Calculated properties

r²SCAN+rVV10 run on non-polar orthorhombic (Pbcn) HfO2 with Sc on 6.25% of the cation sites, compensating vacancies on 1.56% of the O sites and uncompensated vacancies on 3.12% of the O sites, stress-free, one quasi-random Hf30Sc2O61 cell finished: cell volume per cation = 36.02 Å^3
r²SCAN+rVV10 run on La- and Ta-codoped o-Hf0.5Zr0.5O2 (Pca2₁), La at 12.5% and Ta at 12.5% of the cation sublattice, stress-free, single Hf12Zr12La4Ta4O64 special quasirandom structure, collective polarization reversal through the nonpolar tetragonal intermediate (remark: the polar phase is strongly distorted) finished: V_TS per cation = 34.93 Å^3, calculated energy gap (at the transition state) = 4.22 eV
r²SCAN+rVV10 run on Ti-substituted Pbca Hf0.5Zr0.5O2 (antipolar orthorhombic), Ti/(all cations) = 6.25%, epitaxially strained to the (001) plane of the polar phase at -1% biaxial strain, in its own lowest-energy orientation, single Hf15Zr15Ti2O64 SQS finished: cell volume per cation = 32.69 Å^3, mean of the two in-plane normal stresses (positive in tension) = -2.8 GPa
r²SCAN+rVV10 run on wurtzite-structure AlN containing 25 at.% zinc and 12.5 at.% vanadium relative to total cations, zero external stress, random alloy modelled by one Al30Zn12V6N48 SQS finished: cell volume per cation = 21.66 Å^3, lattice constant ratio (c/a) = 1.603, ⟨u⟩ = 0.3803